Relaxed structures from a DFT study of Ta on Si's site at the C core of the Frank partial of vacancy type in SiC (P63mc)

They can include metastable forms and reference structures, such as a clean host or a free molecule. Learned potentials proposed many of the starting structures, and made any amorphous part.

The defect in the dipole's cell (C360Si359Ta, charge +1), relaxed in r2SCAN:
720
Lattice="15.9459 -19.0004 0.0069 16.0182 19.0004 0.1043 0 0 12.3107" pbc="T T T"
C 15.935 -9.074 0.032
Si 19.472 -8.433 0.049
C 21.251 -8.994 0.052
C 14.194 -6.487 0.051
C 19.479 -6.545 0.071
Si 15.981 -5.93 0.068
Si 21.234 -5.863 0.074
C 16.027 -4.058 0.104
C 21.251 -3.998 0.094
C 10.702 -3.712 0.066
Si 17.792 -3.437 0.109
Si 12.542 -3.336 0.104
C 17.868 -1.563 0.148
Si 21.357 -0.913 0.149
C 9.01 2.992 0.095
Si 10.749 3.784 0.131
Si 21.25 3.989 0.145
Si 16.036 4.059 0.147
C 10.702 5.632 0.106
Si 7.119 5.765 0.059
C 21.277 5.85 0.106
C 16.012 5.932 0.119
Si 12.468 6.391 0.112
Si 17.773 6.571 0.113
C 7.128 7.665 0.061
C 12.473 8.265 0.093
C 17.769 8.463 0.09
Si 10.664 8.693 0.082
Si 15.994 9.08 0.089
C 10.664 10.571 0.063
C 12.666 -1.503 0.189
Si 10.953 -0.863 0.204
Si 16.129 -0.934 0.158
C 11.015 0.938 0.231
C 16.12 0.931 0.188
Si 14.387 1.554 0.195
Si 19.539 1.551 0.219
C 14.295 3.413 0.153
C 19.493 3.421 0.153
C 21.275 0.916 0.302
Ta 8.985 0.954 0.5
Si 6.323 0.197 1.326
C 25.26 0.461 1.346
C 7.986 -3.336 1.438
Si 4.449 -2.326 1.433
C 4.485 -0.366 1.364
Si 0.789 0.324 1.431
C 16.789 -16.754 1.474
C 18.623 -14.203 1.523
C 13.235 -14.038 1.502
Si 15.033 -13.488 1.515
Si 20.41 -13.519 1.55
C 15.043 -11.57 1.544
C 9.732 -11.1 1.52
Si 13.287 -10.823 1.538
C 7.944 -8.39 1.505
Si 11.514 -8.15 1.541
C 6.159 -5.685 1.484
Si 7.964 -5.245 1.475
C 2.625 -2.906 1.45
Si 24.227 -1.102 1.539
C 30.895 -0.306 1.54
Si 27.186 0.532 1.48
C 6.389 2.263 1.482
Si 2.668 2.878 1.475
C 20.405 -11.59 1.575
Si 18.609 -10.996 1.563
C 18.598 -9.097 1.581
C 13.265 -8.93 1.556
C 23.924 -8.741 1.6
Si 16.83 -8.457 1.577
Si 22.117 -8.301 1.595
C 16.843 -6.567 1.603
C 22.117 -6.435 1.61
C 11.517 -6.265 1.559
Si 18.609 -5.936 1.613
Si 13.338 -5.832 1.592
Si 23.865 -5.707 1.6
C 18.644 -4.063 1.641
C 13.391 -3.979 1.637
C 23.843 -3.888 1.597
Si 15.179 -3.417 1.647
Si 20.395 -3.403 1.641
Si 9.803 -3.025 1.606
Si 25.496 -2.974 1.592
C 29.11 -2.931 1.567
C 27.367 2.521 1.564
Si 29.189 3.026 1.577
Si 8.059 3.371 1.635
Si 23.879 3.799 1.577
C 8.028 5.256 1.622
C 23.934 5.646 1.589
Si 25.755 6.002 1.603
Si 9.788 6.118 1.639
Si 20.416 6.506 1.643
C 9.8 7.994 1.625
Si 7.983 8.384 1.604
C 15.125 8.425 1.632
C 20.418 8.388 1.622
Si 23.995 8.719 1.611
Si 13.333 8.949 1.628
Si 18.655 9.074 1.625
C 13.32 10.846 1.607
C 18.64 10.972 1.607
Si 11.512 11.305 1.601
Si 22.199 11.404 1.606
Si 16.857 11.632 1.604
C 11.496 13.218 1.589
C 16.839 13.554 1.585
Si 13.217 14.091 1.581
Si 18.634 14.166 1.581
Si 14.971 16.755 1.557
C 15.265 -1.551 1.693
C 20.488 -1.543 1.682
Si 13.539 -0.914 1.72
Si 18.729 -0.936 1.691
C 13.543 0.928 1.739
C 18.693 0.928 1.747
Si 16.957 1.563 1.725
C 11.676 3.328 1.686
C 16.896 3.439 1.69
C 22.094 3.359 1.688
Si 13.414 3.996 1.686
Si 18.643 4.055 1.687
C 13.374 5.846 1.656
C 18.642 5.931 1.656
Si 15.129 6.54 1.654
C 9.873 -1.165 1.785
Si 11.804 1.515 1.785
Si 22.168 1.514 1.879
C 8.626 -0.184 2.247
C 7.201 -0.65 2.725
Si 24.48 1.275 2.832
Si 7.139 -2.575 2.949
Si 3.553 0.301 2.939
C 14.044 -16.692 3.007
Si 15.875 -16.098 3.017
C 15.916 -14.173 3.049
Si 12.383 -13.298 3.046
Si 8.847 -7.857 3.045
C 8.83 -5.956 3.029
Si 5.296 -4.975 3.017
C 5.317 -3.04 2.984
C 1.716 -0.328 2.962
C 28.061 -0.269 3.042
C 3.597 2.232 3.004
Si 5.415 2.901 3.043
Si 17.714 -13.556 3.065
C 17.719 -11.638 3.094
C 12.385 -11.384 3.072
Si 15.943 -10.97 3.088
Si 21.264 -10.88 3.122
Si 10.638 -10.572 3.062
C 15.935 -9.074 3.109
C 21.251 -8.994 3.129
C 10.6 -8.679 3.073
Si 14.178 -8.366 3.101
Si 19.472 -8.433 3.126
Si 24.799 -8.035 3.14
C 14.194 -6.487 3.127
C 19.48 -6.545 3.148
C 24.8 -6.166 3.138
Si 15.981 -5.93 3.145
Si 10.657 -5.574 3.097
Si 26.521 -5.264 3.134
C 10.698 -3.7 3.143
Si 22.99 -3.314 3.135
C 26.493 -3.335 3.128
Si 28.158 -2.331 3.101
C 23.154 -1.418 3.11
Si 29.96 0.356 3.076
C 24.699 3.093 3.094
Si 26.545 3.324 3.113
C 5.392 4.865 3.08
C 26.603 5.247 3.137
Si 7.116 5.764 3.149
Si 23.076 6.327 3.14
C 7.127 7.664 3.144
C 23.077 8.202 3.148
C 10.664 10.569 3.142
C 21.301 10.841 3.147
C 15.974 10.981 3.147
Si 14.175 11.555 3.142
Si 19.532 11.576 3.144
C 14.146 13.496 3.123
C 19.516 13.492 3.125
Si 15.926 14.186 3.12
C 15.901 16.116 3.099
Si 17.722 16.745 3.092
Si 21.235 -5.864 3.152
C 16.027 -4.058 3.179
C 21.252 -3.998 3.171
Si 17.792 -3.437 3.185
Si 12.542 -3.334 3.179
C 17.867 -1.563 3.224
Si 16.127 -0.934 3.232
Si 21.357 -0.913 3.226
C 8.992 2.87 3.191
C 14.292 3.412 3.229
C 19.493 3.421 3.23
Si 10.741 3.758 3.222
Si 21.25 3.989 3.223
Si 16.034 4.058 3.224
C 10.692 5.612 3.186
C 21.277 5.849 3.184
C 16.011 5.931 3.197
Si 12.464 6.383 3.191
Si 17.772 6.57 3.191
C 12.47 8.259 3.171
C 17.769 8.462 3.168
Si 10.663 8.691 3.162
Si 21.321 8.95 3.158
Si 15.993 9.079 3.167
C 12.665 -1.504 3.255
Si 10.951 -0.864 3.298
C 16.115 0.931 3.26
Si 14.38 1.553 3.271
Si 19.54 1.551 3.295
C 11.013 0.923 3.352
C 21.275 0.916 3.379
Si 9.199 1.026 3.543
C 4.471 -0.374 4.446
Si 6.312 0.195 4.356
C 25.259 0.461 4.424
C 7.988 -3.337 4.51
C 2.617 -2.911 4.531
Si 4.438 -2.327 4.512
Si 0.785 0.323 4.511
C 16.787 -16.755 4.551
C 18.621 -14.203 4.6
C 13.235 -14.038 4.58
Si 15.033 -13.488 4.593
Si 20.407 -13.52 4.627
C 15.043 -11.57 4.621
C 9.732 -11.1 4.597
Si 18.608 -10.996 4.64
Si 13.287 -10.823 4.615
C 13.265 -8.93 4.633
C 7.944 -8.391 4.583
Si 11.514 -8.149 4.617
C 11.517 -6.263 4.634
C 6.159 -5.686 4.561
Si 7.965 -5.242 4.555
C 29.109 -2.932 4.646
Si 24.227 -1.102 4.616
C 30.893 -0.306 4.619
Si 27.186 0.532 4.558
C 6.351 2.271 4.567
C 27.367 2.521 4.641
Si 2.666 2.877 4.554
Si 14.969 16.754 4.636
C 20.403 -11.59 4.651
C 18.598 -9.097 4.659
C 23.925 -8.742 4.678
Si 16.83 -8.457 4.655
Si 22.118 -8.302 4.673
C 16.843 -6.567 4.68
C 22.117 -6.435 4.687
Si 18.609 -5.936 4.69
Si 13.338 -5.832 4.668
Si 23.865 -5.708 4.678
C 18.644 -4.063 4.717
C 13.393 -3.98 4.711
C 23.843 -3.888 4.675
Si 15.18 -3.418 4.723
Si 20.395 -3.403 4.718
Si 9.807 -3.016 4.691
Si 25.496 -2.974 4.67
Si 29.189 3.026 4.655
Si 8.035 3.314 4.711
Si 23.879 3.799 4.655
C 8.031 5.222 4.693
C 23.934 5.645 4.667
C 13.374 5.844 4.734
C 18.642 5.93 4.733
Si 25.755 6.002 4.68
Si 9.781 6.105 4.719
Si 15.129 6.539 4.732
Si 20.416 6.506 4.721
C 9.799 7.986 4.702
Si 7.984 8.383 4.683
C 15.124 8.424 4.71
C 20.418 8.388 4.701
Si 23.995 8.719 4.689
Si 13.332 8.946 4.706
Si 18.655 9.073 4.704
C 13.32 10.844 4.685
C 18.639 10.971 4.687
Si 11.512 11.304 4.679
Si 22.199 11.405 4.684
Si 16.856 11.63 4.683
C 11.496 13.218 4.667
C 16.836 13.552 4.664
Si 13.216 14.09 4.659
Si 18.631 14.164 4.659
C 15.268 -1.552 4.767
C 20.488 -1.543 4.758
Si 13.541 -0.914 4.791
Si 18.73 -0.937 4.766
C 13.559 0.928 4.818
C 18.693 0.928 4.822
Si 16.957 1.563 4.799
C 11.68 3.324 4.769
C 16.896 3.439 4.766
C 22.094 3.358 4.766
Si 13.414 3.994 4.765
Si 18.643 4.055 4.764
C 9.933 -1.179 4.877
Si 11.823 1.51 4.867
Si 22.167 1.514 4.957
C 8.753 -0.081 5.172
C 7.273 -0.566 5.731
Si 24.48 1.275 5.91
Si 7.171 -2.523 6.002
C 1.714 -0.328 6.043
Si 3.554 0.3 6.014
C 14.044 -16.692 6.085
Si 15.875 -16.098 6.096
C 15.916 -14.174 6.127
Si 17.714 -13.556 6.143
Si 12.383 -13.298 6.124
C 12.385 -11.384 6.15
Si 10.638 -10.572 6.139
C 10.6 -8.679 6.149
Si 8.847 -7.856 6.123
C 8.832 -5.956 6.106
Si 5.307 -4.959 6.093
C 5.339 -3.013 6.058
C 28.061 -0.269 6.12
C 3.588 2.233 6.085
Si 5.403 2.907 6.112
C 17.719 -11.638 6.172
Si 15.943 -10.97 6.166
Si 21.265 -10.883 6.198
C 15.936 -9.074 6.186
C 21.252 -8.996 6.207
Si 14.179 -8.367 6.178
Si 19.473 -8.433 6.204
Si 24.799 -8.035 6.217
C 14.195 -6.488 6.203
C 19.48 -6.546 6.226
C 24.8 -6.165 6.216
Si 15.982 -5.93 6.221
Si 21.235 -5.864 6.229
Si 10.66 -5.576 6.174
Si 26.521 -5.264 6.212
C 21.251 -3.998 6.249
C 10.705 -3.709 6.22
Si 22.99 -3.314 6.213
C 26.493 -3.335 6.206
Si 28.158 -2.331 6.18
C 23.153 -1.418 6.187
Si 29.961 0.356 6.155
C 24.699 3.093 6.172
Si 26.545 3.324 6.19
C 5.386 4.869 6.158
C 26.603 5.247 6.215
Si 7.118 5.753 6.219
Si 23.076 6.327 6.218
C 7.128 7.657 6.217
C 23.077 8.202 6.226
C 12.47 8.258 6.249
C 17.769 8.462 6.247
Si 10.662 8.688 6.238
Si 21.321 8.951 6.236
Si 15.993 9.079 6.245
C 10.664 10.568 6.219
C 21.302 10.842 6.226
C 15.974 10.982 6.226
Si 14.175 11.555 6.22
Si 19.536 11.58 6.222
C 14.146 13.495 6.202
C 19.525 13.501 6.202
Si 15.926 14.187 6.199
C 15.9 16.116 6.179
Si 17.721 16.746 6.171
C 16.029 -4.059 6.255
Si 17.794 -3.437 6.262
Si 12.547 -3.337 6.255
C 17.871 -1.564 6.3
C 12.687 -1.51 6.334
Si 16.132 -0.935 6.307
Si 21.356 -0.913 6.304
C 16.125 0.93 6.337
Si 14.392 1.552 6.346
C 8.992 2.867 6.27
C 14.296 3.412 6.307
C 19.493 3.421 6.307
Si 10.739 3.754 6.298
Si 21.25 3.988 6.3
Si 16.036 4.058 6.301
C 10.692 5.61 6.264
C 21.277 5.849 6.261
C 16.012 5.931 6.274
Si 12.463 6.381 6.269
Si 17.773 6.57 6.269
Si 10.978 -0.867 6.377
C 11.045 0.922 6.434
Si 19.539 1.551 6.372
C 21.275 0.916 6.456
Si 9.228 1.03 6.568
Si 6.354 0.232 7.4
C 4.495 -0.36 7.515
C 25.259 0.461 7.501
C 16.786 -16.754 7.631
C 6.164 -5.679 7.638
Si 7.968 -5.232 7.627
C 7.997 -3.32 7.579
C 2.627 -2.904 7.607
Si 4.453 -2.311 7.585
Si 0.789 0.323 7.59
Si 27.186 0.532 7.636
C 6.354 2.286 7.641
Si 2.665 2.877 7.631
C 18.62 -14.202 7.678
C 13.235 -14.038 7.658
Si 15.033 -13.488 7.671
Si 20.406 -13.517 7.704
C 15.044 -11.571 7.699
C 20.402 -11.588 7.729
C 9.732 -11.1 7.675
Si 18.608 -10.995 7.718
Si 13.287 -10.824 7.693
C 18.598 -9.096 7.736
C 13.267 -8.931 7.711
Si 16.829 -8.457 7.732
C 7.945 -8.39 7.661
Si 11.515 -8.152 7.694
C 11.521 -6.27 7.709
Si 13.34 -5.835 7.744
Si 25.496 -2.974 7.748
C 29.11 -2.931 7.724
Si 24.226 -1.102 7.694
C 30.895 -0.306 7.699
C 27.367 2.521 7.719
Si 29.189 3.026 7.733
Si 23.879 3.799 7.732
C 23.934 5.646 7.745
C 11.496 13.218 7.744
C 16.84 13.556 7.741
Si 13.217 14.091 7.737
Si 18.636 14.17 7.736
Si 14.97 16.755 7.714
C 23.925 -8.742 7.754
Si 22.117 -8.302 7.751
C 16.842 -6.567 7.758
C 22.116 -6.435 7.765
Si 18.609 -5.936 7.768
Si 23.864 -5.707 7.755
C 18.643 -4.063 7.796
C 13.398 -3.985 7.787
C 23.842 -3.888 7.753
Si 15.184 -3.419 7.8
Si 20.395 -3.403 7.796
Si 9.817 -3.015 7.761
C 15.28 -1.554 7.845
C 20.488 -1.543 7.837
Si 18.729 -0.937 7.845
Si 8.039 3.319 7.779
C 11.686 3.327 7.846
C 16.897 3.438 7.844
C 22.093 3.358 7.843
Si 13.419 3.997 7.841
Si 18.644 4.055 7.842
C 8.031 5.225 7.769
C 13.376 5.846 7.812
C 18.642 5.931 7.811
Si 25.755 6.002 7.758
Si 9.78 6.108 7.794
Si 15.13 6.54 7.809
Si 20.417 6.506 7.798
C 9.798 7.988 7.778
Si 7.983 8.383 7.756
C 15.125 8.425 7.788
C 20.418 8.389 7.779
Si 23.995 8.719 7.766
Si 13.332 8.947 7.783
Si 18.656 9.075 7.781
C 13.32 10.845 7.762
C 18.641 10.974 7.764
Si 11.512 11.304 7.755
Si 22.202 11.409 7.761
Si 16.858 11.633 7.76
C 9.948 -1.178 7.942
Si 13.559 -0.915 7.865
C 13.578 0.927 7.896
C 18.695 0.927 7.901
Si 11.847 1.515 7.936
Si 16.96 1.562 7.878
Si 22.167 1.513 8.034
C 8.767 -0.065 8.202
C 7.286 -0.55 8.792
Si 24.479 1.275 8.987
C 5.348 -3.005 9.134
Si 7.18 -2.514 9.071
C 1.728 -0.325 9.121
Si 3.577 0.305 9.087
C 14.044 -16.691 9.164
Si 15.875 -16.097 9.174
C 15.917 -14.173 9.206
Si 17.714 -13.556 9.221
Si 12.383 -13.298 9.201
C 12.385 -11.384 9.227
Si 15.943 -10.969 9.244
Si 10.638 -10.571 9.217
C 10.601 -8.678 9.228
Si 8.847 -7.855 9.2
C 8.833 -5.953 9.181
Si 10.664 -5.585 9.246
Si 5.312 -4.953 9.169
C 28.061 -0.269 9.198
Si 29.961 0.357 9.233
C 3.596 2.237 9.164
Si 5.41 2.914 9.184
C 24.699 3.093 9.25
C 5.388 4.873 9.236
Si 17.729 16.75 9.247
C 17.719 -11.638 9.25
Si 21.263 -10.879 9.275
C 15.936 -9.074 9.264
C 21.25 -8.993 9.285
Si 14.178 -8.367 9.257
Si 19.472 -8.432 9.282
Si 24.799 -8.034 9.294
C 14.194 -6.487 9.283
C 19.479 -6.545 9.304
C 24.799 -6.165 9.293
Si 15.981 -5.93 9.301
Si 21.234 -5.863 9.307
Si 26.521 -5.263 9.289
C 16.027 -4.058 9.336
C 21.251 -3.998 9.327
C 10.715 -3.723 9.286
Si 17.793 -3.437 9.342
Si 12.555 -3.343 9.329
Si 22.989 -3.314 9.291
C 26.492 -3.334 9.284
Si 28.158 -2.331 9.257
C 23.153 -1.418 9.265
C 9.002 2.88 9.342
Si 26.545 3.324 9.268
C 26.603 5.247 9.293
C 10.694 5.617 9.34
Si 7.115 5.766 9.288
C 21.277 5.849 9.339
Si 23.076 6.327 9.295
Si 12.465 6.385 9.345
Si 17.774 6.571 9.346
C 7.126 7.667 9.29
C 23.077 8.202 9.303
C 12.47 8.26 9.326
C 17.77 8.464 9.324
Si 10.663 8.691 9.314
Si 21.322 8.953 9.313
Si 15.994 9.081 9.322
C 10.664 10.57 9.296
C 21.304 10.844 9.302
C 15.975 10.983 9.303
Si 14.176 11.556 9.297
Si 19.538 11.584 9.299
C 14.148 13.497 9.279
C 19.529 13.506 9.279
Si 15.929 14.189 9.276
C 15.905 16.119 9.256
C 17.87 -1.564 9.381
C 12.704 -1.516 9.406
Si 11.008 -0.874 9.427
Si 16.131 -0.935 9.39
Si 21.356 -0.913 9.382
C 16.128 0.93 9.419
Si 14.397 1.553 9.426
C 14.298 3.413 9.385
C 19.493 3.421 9.386
Si 10.748 3.765 9.371
Si 21.25 3.988 9.378
Si 16.038 4.059 9.379
C 16.013 5.932 9.352
C 11.07 0.917 9.496
C 21.275 0.916 9.534
Si 19.539 1.551 9.451
Si 9.268 1.052 9.589
Si 6.376 0.251 10.481
C 4.521 -0.356 10.6
C 25.259 0.461 10.579
C 16.789 -16.753 10.708
C 13.235 -14.038 10.735
Si 15.033 -13.488 10.748
C 7.945 -8.389 10.738
C 6.165 -5.677 10.715
Si 7.969 -5.234 10.704
C 8.004 -3.318 10.658
C 2.634 -2.9 10.685
Si 4.463 -2.31 10.661
Si 0.792 0.324 10.665
Si 27.186 0.532 10.713
C 6.373 2.294 10.718
Si 2.669 2.879 10.708
C 18.623 -14.202 10.757
Si 20.409 -13.518 10.783
C 15.043 -11.57 10.777
C 20.405 -11.589 10.808
C 9.732 -11.099 10.753
Si 18.609 -10.996 10.796
Si 13.287 -10.823 10.771
C 18.598 -9.096 10.814
C 13.266 -8.93 10.789
C 23.924 -8.74 10.832
Si 16.829 -8.457 10.81
Si 22.117 -8.301 10.828
Si 11.514 -8.151 10.773
C 16.842 -6.567 10.836
C 22.116 -6.434 10.843
C 11.518 -6.267 10.791
Si 18.609 -5.936 10.846
Si 13.338 -5.833 10.825
Si 23.864 -5.707 10.833
C 23.842 -3.888 10.83
Si 9.833 -3.051 10.82
Si 25.496 -2.974 10.825
C 29.11 -2.931 10.801
Si 24.226 -1.102 10.772
C 30.897 -0.305 10.775
C 27.367 2.521 10.797
Si 29.189 3.026 10.811
Si 8.055 3.358 10.843
Si 23.879 3.799 10.81
C 8.027 5.252 10.835
C 23.934 5.646 10.822
Si 25.755 6.002 10.836
Si 7.983 8.385 10.834
Si 23.995 8.719 10.844
C 13.32 10.847 10.839
C 18.642 10.976 10.841
Si 11.512 11.305 10.833
Si 22.202 11.409 10.838
Si 16.859 11.634 10.838
C 11.496 13.219 10.822
C 16.843 13.557 10.818
Si 13.217 14.091 10.814
Si 18.639 14.172 10.813
Si 14.972 16.756 10.791
C 18.644 -4.063 10.874
C 13.393 -3.98 10.872
Si 15.18 -3.418 10.881
Si 20.395 -3.403 10.874
C 15.269 -1.552 10.93
C 20.488 -1.543 10.915
Si 18.729 -0.937 10.925
C 11.688 3.336 10.92
C 16.896 3.439 10.923
C 22.093 3.359 10.921
Si 13.422 4 10.918
Si 18.644 4.055 10.92
C 13.377 5.849 10.889
C 18.642 5.931 10.889
Si 9.784 6.118 10.87
Si 15.132 6.541 10.886
Si 20.417 6.506 10.876
C 9.799 7.995 10.855
C 15.126 8.426 10.865
C 20.418 8.389 10.855
Si 13.333 8.949 10.86
Si 18.656 9.076 10.858
C 9.989 -1.224 10.974
Si 13.545 -0.911 10.95
C 13.571 0.93 10.974
C 18.694 0.928 10.981
Si 11.842 1.527 11.006
Si 16.959 1.563 10.959
Si 22.167 1.514 11.112
C 8.854 -0.168 11.152
C 7.364 -0.54 11.887
Si 24.479 1.275 12.065
C 14.044 -16.691 12.24
Si 5.314 -4.957 12.247
C 5.356 -3 12.212
Si 7.197 -2.539 12.171
C 1.725 -0.325 12.194
Si 3.568 0.306 12.161
C 3.6 2.235 12.24
Si 15.876 -16.097 12.251
C 15.917 -14.173 12.283
Si 17.715 -13.556 12.298
Si 12.383 -13.298 12.279
C 17.719 -11.638 12.328
C 12.385 -11.384 12.305
Si 15.943 -10.969 12.321
Si 10.638 -10.571 12.295
C 10.6 -8.678 12.306
Si 14.178 -8.366 12.335
Si 8.846 -7.857 12.277
C 8.83 -5.955 12.26
Si 10.659 -5.581 12.331
Si 28.158 -2.331 12.334
C 23.153 -1.418 12.343
C 28.061 -0.269 12.275
Si 29.961 0.357 12.309
Si 5.416 2.904 12.261
C 24.699 3.093 12.327
Si 26.545 3.324 12.346
C 5.394 4.865 12.317
C 15.905 16.118 12.332
Si 17.727 16.749 12.323
Si 21.264 -10.879 12.354
Si 24.799 -8.034 12.372
C 24.799 -6.165 12.371
Si 26.521 -5.263 12.367
Si 22.99 -3.314 12.369
C 26.493 -3.334 12.361
C 26.603 5.247 12.37
Si 23.076 6.327 12.373
C 23.077 8.202 12.381
Si 21.321 8.951 12.39
C 21.303 10.843 12.379
C 15.974 10.983 12.38
Si 14.175 11.556 12.375
Si 19.538 11.582 12.377
C 14.147 13.497 12.356
C 19.529 13.507 12.357
Si 15.928 14.188 12.353
